First-principles data

Calculations on MgCdZn4S6 in Cm, No. 8 with DD-r²SCANH yield a theoretical electronic band gap of 3.9 eV. Calculations on a neutral Ca-site vacancy (V(Ca)) in Ca2ScRh7P3 in I-4m2, No. 119 (26-atom cell) with DFT-PBEsol yield a density of states N(E) averaged over approximately EF ± 0.4 eV of 0.681 states/eV per atom. With DFT-HSE06, we obtain for a neutral As interstitial in InGa2Al3As6 in Pmm2 (24-atom cell) a theoretical largest energy gap near the Fermi level of 0.332 eV and a theoretical HOMO-LUMO gap of 0.000 eV. With DFT-PBEsol, we obtain for AgCuF3 in Pnma a volume per atom of 12 Å3/atom. Calculations on Cs substituting for Ba (10-fold site) in Ba4Al5 in P63/mmc (1 in 16) with r²SCAN+D4 (remark: doubtful: the moment doesn't fit the electron count, so bands are partly filled on this k-mesh) yield a theoretical HOMO-LUMO gap of 0.000 eV. Calculations on a neutral Nb-site vacancy (V(Nb)) (site 3 of 3) in Nb3Mo3CN5 in P3m1, No. 156 (48-atom cell) with DFT-r2SCAN yield an average outward breathing displacement of the defect's nearest neighbours of 0.057 angstrom and a largest host-atom relaxation distance of 0.082 angstrom. Calculations on CuAl5 in P4/mmm with DFT-r2SCAN yield a cell parameter a of 2.787 angstrom and a lattice parameter c of 11.64 angstrom. With r²SCAN+rVV10, we obtain for the La3CrAl3Ge2(10-10) surface in P-62m, No. 189 (18.6 Å film) (remark: doubtful: it includes the strain energy of another functional's geometry) an E_surf of 1.2 J/m2.